compound & symmetry & case & theory & remark & result & experiment \\
\hline
CuGe & P63/mmc & neutral Ge vacancy, 32-atom cell & HSE06 & - & electronic density of states near the Fermi level (within about 0.4 eV) 0.271 states/eV per atom & - \\
sillimanite (Al2SiO5) & - & - & r2SCAN & - & ΔEf -3.2 eV atom⁻¹ & formation enthalpy -2587.8 kJ/mol (sillimanite, 298 K) \\
Ti4ZnInN2 & P-6m2 & S substituting for N, 1 in 8 & PBEsol & - & electronic density of states near the Fermi level (within about 0.4 eV) 0.497 states/eV per atom & - \\
NbTaCAs & P-6m2 & - & r²SCAN+rVV10 & - & electronic density of states near the Fermi level (within about 0.4 eV) 0.320 states/eV per atom & - \\
Sc3Rh4Cu & R-3m & - & PET-OMat-S (machine-learned potential) & - & Voigt–Reuss–Hill shear modulus 46.82 GPa; Young's modulus (Voigt–Reuss–Hill average) 126.2 GPa; elastic stiffness coefficient c11 213.1 GPa; elastic stiffness coefficient c12 111.9 GPa; elastic stiffness coefficient c13 93.50 GPa; elastic stiffness coefficient c33 223.8 GPa & - \\
WBa2O3F4 & Cc & hydrogen on the oxygen site (site 2 of 3), 1 in 12 & r2SCAN & - & substitution energy 4.2 eV & - \\
InZn2Au2 (100) & I4/mmm & 9.2 Å film & PBEsol & - & work function 4.3 eV & - \\
Sc4CNSe2 & P2/m & neutral vacancy on the carbon sublattice, 32-atom cell & HISS & - & electronic density of states near the Fermi level (within about 0.4 eV) 0.273 states/eV per atom & - \\
Ni5Pt4 (100) & I4/mmm & 7.8 Å film & r2SCAN & - & electronic density of states near the Fermi level (within about 0.2 eV) 0.842 states/eV per atom; electron spin polarization in an energy window around EF -55.41 %; maximum local spin moment 1.043 μ_B & - \\
CoIn5 & I4/mcm & (100) surface, 3.5 Å film & PBEsol & - & electron spin polarization in an energy window around EF 5.57 %; maximum local spin moment 0.443 μ_B & - \\
WVO4 & P-421m & (001) surface, 11.1 Å film & HISS & doubtful: it includes the strain energy of another functional's geometry & specific surface energy -0.5 J m⁻² & - \\
WReS4 & - & Se substituting for S (site 3 of 4) in a sheet, 1 in 24 & PBEsol & doubtful & work function 5.5 eV & - \\